r2SCAN+rVV10 run on freestanding Hf0.5Zr0.5O2 membrane with (001) faces and 6 cation layers, derived from the tetragonal P42/nmc polymorph, indexed on a 3.6 × 3.6 × 5.2 Å cell, Hf and Zr in alternate planes, with 1 × (O added as a peroxide) on each face per 26 Å² cell (remark: not checked against measurements) finished: mean Bader charge of the cations in cation layer 1, counted inward from the surface and averaged over the two faces = 2.62 e, mean Bader charge of the cations in cation layer 2, counted inward from the surface and averaged over the two faces = 2.67 e, mean Bader charge of the cations in cation layer 3, counted inward from the surface and averaged over the two faces = 2.67 e
ωB97M-V/C-PCM//B3LYP-D4 with no outer waters and a literature proton hydration energy run on aqueous equilibrium [Sb(OH)3] + NO3⁻ + H2O + H⁺ ⇌ [Sb(NO3)(OH)2(H2O)2], ligand, in any protonation state: nitrate (remark: not checked against measurements, and ωB97M-V/SMD's mean absolute error on binding constants is 8.1 log units) finished: log K at 25 °C = -4.8
transition-state theory on optB88-vdW//r2SCAN+rVV10 run on clean Co(0001), reaction [C2H3O2]* + Ru(tmm)(CO)3 → [C2H3O2]Ru(tmm)(CO)2* + CO (Ru(tmm)(CO)3 = tricarbonyl(trimethylenemethane)ruthenium) at a full inhibitor layer of acetic acid (bound by AcOH → C2H3O2* + ½ H2; 6.8 per nm²), 1.47 nm² cell, gas at 10 Pa (remark: not checked against measurements; from a constrained structure, not a true saddle; with estimated vibrations) finished: Arrhenius activation energy Ea with the adsorbed state as initial state, T = 250 °C = 1.88 eV, log k (base 10, k in s⁻¹) for the surface reaction from the adsorbed state at 250 °C = -5.7, lg(k_rev/s⁻¹), T = 250 °C = 4.9, base-10 logarithm of the reactive sticking coefficient, 250 °C = -18.7
PBEsol run on Pt (No. 225), atomic S_ads on the (111) face, unreconstructed, with the A step (close-packed, with a square microfacet), on the vicinal (557) surface with terraces 13.6 Å wide, one S per 8.3 Å of step, with S at the step, bonded to 1 Pt of the step's edge (remark: not checked against measurements; on a coarse k-mesh; may be a saddle) finished: energy relative to the most stable step site = 2.01 eV
LAK on r2SCAN geometries run on non-crystalline In–Ga–Zn oxide with [In]:[Ga]:[Zn] = 1:3:2, O atom (bonded to 2 Ga and 1 Zn; 2.99 Å from the defect) at interstitial H (charge +1; as a hydroxyl; nearest metals Zn at 2.2 Å, Zn at 2.4 Å, Ga at 2.4 Å, Zn at 2.5 Å and Zn at 2.5 Å) (remark: such values missed their lab check; a learned potential made the glass) finished: C_Q (e²qQ/h) of ¹⁷O = 3.69 MHz
PBE0-D3(BJ)/SMD//B3LYP-D4 with no outer waters run on the aqueous conversion of [Sn(NH3)(OH)(H2O)3]⁺ (roughly square pyramidal, singlet) to [Sn(NH3)(OH)(H2O)]⁺ (trigonal pyramidal, singlet), balanced by liquid water (remark: not checked against measurements) finished: standard Gibbs free energy change at 25 °C = -12.9 kJ/mol
rev-vdW-DF2//r2SCAN+rVV10 run on bare rutile GeO2(110), etch step *Ge + *OH + HF(g) → *Ge-F + H2O(g) (HF turning OH into H2O; once the site has reacted with 1 HF), 1.07 nm² cell (remark: not checked against measurements; a better way to the gas may need less; sensitive to the slab's thickness) finished: energy to desorb the gaseous product = 1.90 eV
LAK on r2SCAN geometries run on low-density a-InGaZnO4 (ρ = 5.24 g/cm³), O atom (bonded to 4 In; to 2 In and 1 Ga without the defect; 2.11 Å from the defect) at an O vacancy holding one H (charge -1; as H on metal; the missing O was bonded to 2 In and 1 Ga; nearest metals In at 1.6 Å, In at 2.0 Å, In at 2.9 Å, In at 3.5 Å and Ga at 3.5 Å) (remark: such values missed their lab check; a learned potential made the glass; metals trap two of the electrons, and in HSE06 such forms are almost never as stable as charge +1) finished: C_Q (e²qQ/h) of ¹⁷O = 2.58 MHz
r2SCAN+rVV10 run on amorphous Al2O3 surface with OH at an areal density of 7.2 nm⁻², surface Al atom (bonded to 5 O, and to F of the adsorbate; 3.5 Å below the adsorbate-free surface's top heavy atom) beside intact adsorbed ClF3, coverage 0.90 per nm² (remark: one small patch, and a learned potential made the glass; the surface is metastable, as it has a lower form; at best metastable, as a reacted form is lower) finished: distance from Al to its nearest bonded O neighbour = 1.77 Å, length of the longest aluminum–oxygen bond = 1.95 Å, d(Al–F_ads) = 2.12 Å
r2SCAN run on RuAl (Pm-3m), free-standing 1.9 nm thick (110) film, 9 atomic layers, with 7.9 F atoms/nm² adsorbed in an ordered layer on the top face, 300 K, current along [001], by projection on atomic spheres finished: proportion of the total ballistic conductance G_bal in the fluorine adlayer = 0.3 %, G_layer/G_total (ballistic, layer 1 from the top, Al/Ru) = 10.9 %, G_layer/G_total (ballistic, layer 2 from the top, Al/Ru) = 11.2 %, G_layer/G_total (ballistic, layer 3 from the top, Al/Ru) = 9.4 %, G_layer/G_total (ballistic, layer 4 from the top, Al/Ru) = 11.9 %, G_layer/G_total (ballistic, layer 5 from the top, Al/Ru) = 11.3 %
ωB97X-D3(BJ) run on gaseous HfF2(OH)2⁻, doublet, anion of: difluorodihydroxohafnium (remark: the ion is at best metastable) finished: vibrational zero-point energy = 0.778 eV, lowest harmonic frequency = 79 1/cm, max. harmonic vib. freq. = 3921 1/cm
ωB97M(2)//PBE0-D3(BJ) run on gas-phase reaction ZrCp2Me2 → ZrCp2Me + Me (remark: not checked against measurements) finished: reaction enthalpy for bond cleavage at 298 K = 264.2 kJ/mol